Task: estimate the DFT-PBEsol result for Ta3NbSe16I2 in F222.
Answer: mixing energy relative to Ta2Se8I and Nb2Se8I in the I422 structure -0.836 meV atom⁻¹

Q: What does DFT-PBEsol give for tetragonal TaNbSe8I in I422, #97?
A: The mixing energy relative to Ta2Se8I and Nb2Se8I in the I422 structure is 0.189 meV atom⁻¹.